DFT results

Crystal, Symmetry, Case, Functional, Remark, Result, experiment
AlV, P-6m2, biaxially strained by +1.5% in the (0001) plane, WC, -, density of states within about 0.2 eV of the Fermi energy 0.716 states/eV per atom; Fermi velocity averaged over the Fermi surface 3.607 10⁵ m/s, -
Ta3Nb2C5, C2/m, -, r2SCAN, -, density of states within about 0.2 eV of the Fermi energy 0.332 states/eV per atom, -
Ga2PSb, R3m, -, PBEsol, doubtful, density of states within about 0.2 eV of the Fermi energy 0.034 states/eV per atom, -
ordered Zr0.5Ti0.5Se2, P4/mmm, -, PBE, -, density of states within about 0.2 eV of the Fermi energy 0.720 states/eV per atom; near-EF spin polarization 71.23 %; maximum spin magnetic moment on a single atom 0.508 μ_B, -
FeSbTe4, P2/m, -, rev-vdW-DF2, -, density of states within about 0.2 eV of the Fermi energy 0.578 states/eV per atom, -
AuGaSc, P63mc, biaxially strained by -1.6% in the (0001) plane, PBEsol, -, density of states within about 0.2 eV of the Fermi energy 0.685 states/eV per atom, -
CoSe, P63/mmc, cell parameters taken from TiSe, PBEsol, -, density of states within about 0.2 eV of the Fermi energy 1.679 states/eV per atom; Fermi velocity averaged over the Fermi surface 1.683 10⁵ m/s; near-EF spin polarization -54.22 %; maximum spin magnetic moment on a single atom 0.861 μ_B, -
fcc Ru, -, -, PBE, -, density of states within about 0.2 eV of the Fermi energy 1.113 states/eV per atom; Fermi velocity averaged over the Fermi surface 6.667 10⁵ m/s; GH 189.7 GPa; E_VRH 472.0 GPa; stiffness matrix element C11 476.3 GPa; stiffness matrix element C12 223.3 GPa, "Ru (P63/mmc): Young's modulus = 414 GPa (annealed); Ru (hcp, P63/mmc): shear modulus = 173 GPa"